Compound	Symmetry	Theory	Remark	Incompressibility [GPa]	observed
rock-salt RbCl	Fm-3m, No. 225	PBE+D3	-	13	bulk modulus = 16.3 GPa (rock salt, 298 K, adiabatic, from single-crystal elastic constants, ultrasonic pulse)
Ba2GaSbO6	P4/mmm, No. 123	DFT-PBE	-	125	-
Ga2AlAs2Sb	P3m1, No. 156	DFT-PBEsol	-	62	-
FePtPdNi	Pmmm, No. 47	EAM (force field)	-	194	-
cubic perovskite RbCaF3	-	PET-OMat-S (machine-learned potential)	-	48	bulk modulus = 50.33 GPa (perovskite, 298 K, adiabatic, ultrasonic pulse)
NiNbMo2	Fm-3m, No. 225	MACE-MPA-0 (machine-learned potential)	-	231	-
normal spinel MnGa2O4	-	DFT-PBEsol	-	180	-
TaNiSi	F-43m, No. 216	DFT (LDA)	-	220	-
Ta2TiVC4	P2/m, No. 10	PET-OMAD-S (machine-learned potential)	-	282	-
LuCeSn6	P4/mmm, No. 123	SevenNet-0 (machine-learned potential)	-	62	-
InAl5	C2/m	SevenNet-0 (machine-learned potential)	doubtful: it relaxed to a cell whose proportions differ from the given one's by over 8%	50	-
NbTi2Si6	C222, No. 21	MACE-MPA-0 (machine-learned potential)	-	191	-